cubic Al20V2Sc (Fd-3m, no. 227) was studied in r2SCAN, where its ⟨q_Bader⟩(Sc) equals 1.46 e, its ⟨q_Bader⟩(V) equals -0.50 e and its ⟨q_Bader⟩(Al) equals -0.02 e.
tetragonal Au2RaO4 (I41/a, no. 88) was studied in r2SCAN, where its ⟨q_Bader⟩(Ra) equals 1.68 e, its ⟨q_Bader⟩(Au) equals 1.14 e and its ⟨q_Bader⟩(O) equals -0.99 e.
sodalite-type Mg4P6N12S was studied in r2SCAN, where its ⟨q_Bader⟩(Mg) equals 1.72 e, its ⟨q_Bader⟩(P) equals 3.66 e, its ⟨q_Bader⟩(N) equals -2.26 e and its ⟨q_Bader⟩(S) equals -1.67 e.
Within r²SCAN+rVV10, orthorhombic C4H7AgN2O3 (C2221, no. 20) is found to have a ⟨q_Bader⟩(Ag) of 0.58 e, a ⟨q_Bader⟩(C) of 0.90 e, a ⟨q_Bader⟩(O) of -1.26 e, a ⟨q_Bader⟩(N) of -1.23 e and a ⟨q_Bader⟩(H) of 0.29 e.
SmAgS2 (P43212) was studied in r2SCAN, where its ⟨q_Bader⟩(Ag) equals 0.38 e, its ⟨q_Bader⟩(Sm) equals 1.98 e and its ⟨q_Bader⟩(S) equals -1.18 e.
Within r2SCAN, trigonal RhRu (P-3m1, no. 164) is found to have a ⟨q_Bader⟩(Ru) of 0.09 e and a ⟨q_Bader⟩(Rh) of -0.09 e.
orthorhombic TaGaO4 (Pbcn, no. 60) was studied in r2SCAN, where its ⟨q_Bader⟩(Ga) equals 2.04 e, its ⟨q_Bader⟩(Ta) equals 3.07 e and its ⟨q_Bader⟩(O) equals -1.28 e.
Within r²SCAN+rVV10, monoclinic IrTeI (P21/m, no. 11) is found to have a ⟨q_Bader⟩(Ir) of -0.20 e, a ⟨q_Bader⟩(Te) of 0.31 e and a ⟨q_Bader⟩(I) of -0.11 e.
Within r²SCAN+rVV10, triclinic C10H9CuN3O6PV (P-1, no. 2) is found to have a ⟨q_Bader⟩(Cu) of 1.23 e, a ⟨q_Bader⟩(V) of 2.24 e, a ⟨q_Bader⟩(C) of 0.30 e, a ⟨q_Bader⟩(P) of 3.86 e, a ⟨q_Bader⟩(O) of -1.28 e and a ⟨q_Bader⟩(N) of -1.33 e.
Within r²SCAN+rVV10, monoclinic La4SbP2Se (P2/m, no. 10) is found to have a ⟨q_Bader⟩(La) of 1.65 e, a ⟨q_Bader⟩(Sb) of -1.59 e, a ⟨q_Bader⟩(P) of -1.80 e and a ⟨q_Bader⟩(Se) of -1.40 e.
Within r2SCAN, orthorhombic In2Ag3Ba (Cmcm, no. 63) is found to have a ⟨q_Bader⟩(Ba) of 1.31 e, a ⟨q_Bader⟩(Ag) of -0.49 e and a ⟨q_Bader⟩(In) of 0.08 e.
orthorhombic MoFr3S4 (Pmmn, no. 59) was studied in r²SCAN+rVV10, where its ⟨q_Bader⟩(Fr) equals 0.82 e, its ⟨q_Bader⟩(Mo) equals 1.50 e and its ⟨q_Bader⟩(S) equals -0.99 e.
triclinic C15H11NOS2 (P-1, no. 2) was studied in r²SCAN+rVV10, where its ⟨q_Bader⟩(C) equals 0.09 e, its ⟨q_Bader⟩(H) equals 0.06 e, its ⟨q_Bader⟩(O) equals -1.18 e, its ⟨q_Bader⟩(N) equals -1.25 e and its ⟨q_Bader⟩(S) equals 0.22 e.
Within r²SCAN+rVV10, C13H8BrN3O (P-1) is found to have a ⟨q_Bader⟩(C) of 0.29 e, a ⟨q_Bader⟩(H) of 0.14 e, a ⟨q_Bader⟩(O) of -1.21 e, a ⟨q_Bader⟩(N) of -1.32 e and a ⟨q_Bader⟩(Br) of 0.20 e.
YScAl2 (P4/mmm) was studied in r2SCAN, where its ⟨q_Bader⟩(Y) equals 1.29 e, its ⟨q_Bader⟩(Sc) equals 1.31 e and its ⟨q_Bader⟩(Al) equals -1.30 e.
Within r2SCAN, Sm3CoAlS7 (P63) is found to have a ⟨q_Bader⟩(Sm) of 1.98 e, a ⟨q_Bader⟩(Co) of 0.94 e, a ⟨q_Bader⟩(Al) of 2.36 e and a ⟨q_Bader⟩(S) of -1.32 e.
Within r2SCAN, monoclinic AgCuCa4 (C2/c, no. 15) is found to have a ⟨q_Bader⟩(Ca) of 1.16 e, a ⟨q_Bader⟩(Cu) of -2.14 e and a ⟨q_Bader⟩(Ag) of -2.51 e.
Within r2SCAN, tetragonal Sn2CuPtLa (I-4m2, no. 119) is found to have a ⟨q_Bader⟩(La) of 1.58 e, a ⟨q_Bader⟩(Pt) of -1.26 e, a ⟨q_Bader⟩(Cu) of -0.21 e and a ⟨q_Bader⟩(Sn) of -0.05 e.
tetragonal Mo3Ta3N4 (P4mm, no. 99) was studied in r2SCAN, where its ⟨q_Bader⟩(Ta) equals 1.75 e, its ⟨q_Bader⟩(Mo) equals 0.51 e and its ⟨q_Bader⟩(N) equals -1.70 e.
Within r²SCAN+rVV10, Rb2ZrBr4F2 (C2/m) is found to have a ⟨q_Bader⟩(Rb) of 0.87 e, a ⟨q_Bader⟩(Zr) of 2.51 e, a ⟨q_Bader⟩(Br) of -0.68 e and a ⟨q_Bader⟩(F) of -0.76 e.
Au3Sn2 (P-3m1) was studied in r2SCAN, where its ⟨q_Bader⟩(Au) equals -0.53 e and its ⟨q_Bader⟩(Sn) equals 0.79 e.
Within r2SCAN, tetragonal Cu3Pd12Ti (P4/mmm, no. 123) is found to have a ⟨q_Bader⟩(Ti) of 1.61 e, a ⟨q_Bader⟩(Pd) of -0.21 e and a ⟨q_Bader⟩(Cu) of 0.30 e.
Within r²SCAN+U, TlNiAsO4 (R-3) is found to have a ⟨q_Bader⟩(Tl) of 0.80 e, a ⟨q_Bader⟩(Ni) of 1.39 e, a ⟨q_Bader⟩(As) of 2.77 e and a ⟨q_Bader⟩(O) of -1.24 e.
orthorhombic ZnAg6Mg5 (Immm, no. 71) was studied in r2SCAN, where its ⟨q_Bader⟩(Mg) equals 1.56 e, its ⟨q_Bader⟩(Ag) equals -1.32 e and its ⟨q_Bader⟩(Zn) equals 0.15 e.
CrFeNi3 (C2/m) was studied in r2SCAN, where its ⟨q_Bader⟩(Cr) equals 0.61 e, its ⟨q_Bader⟩(Fe) equals 0.38 e and its ⟨q_Bader⟩(Ni) equals -0.33 e.
FeRh9Ir2 (P4/mmm) was studied in r2SCAN, where its ⟨q_Bader⟩(Fe) equals 0.76 e, its ⟨q_Bader⟩(Rh) equals -0.05 e and its ⟨q_Bader⟩(Ir) equals -0.16 e.
hexagonal Al2ZrB6 (P6/mmm, no. 191) was studied in r2SCAN, where its ⟨q_Bader⟩(Zr) equals 1.61 e, its ⟨q_Bader⟩(Al) equals 2.28 e and its ⟨q_Bader⟩(B) equals -1.03 e.
Within r2SCAN, orthorhombic TaBi2YO7 (Imma, no. 74) is found to have a ⟨q_Bader⟩(Y) of 2.27 e, a ⟨q_Bader⟩(Bi) of 2.00 e, a ⟨q_Bader⟩(Ta) of 3.05 e and a ⟨q_Bader⟩(O) of -1.33 e.
Within r²SCAN+rVV10, Ba2MgPt (R3m) is found to have a ⟨q_Bader⟩(Ba) of 0.79 e, a ⟨q_Bader⟩(Mg) of 1.09 e and a ⟨q_Bader⟩(Pt) of -2.66 e.
monoclinic Cu6La was studied in r2SCAN, where its ⟨q_Bader⟩(La) equals 1.46 e and its ⟨q_Bader⟩(Cu) equals -0.24 e.
Within r2SCAN, TaGa2Al (I4/mmm) is found to have a ⟨q_Bader⟩(Ta) of -0.08 e, a ⟨q_Bader⟩(Ga) of -0.39 e and a ⟨q_Bader⟩(Al) of 0.87 e.
Within r2SCAN, Ca16Mg12Ga (Cm) is found to have a ⟨q_Bader⟩(Ca) of 1.11 e, a ⟨q_Bader⟩(Mg) of -1.26 e and a ⟨q_Bader⟩(Ga) of -2.65 e.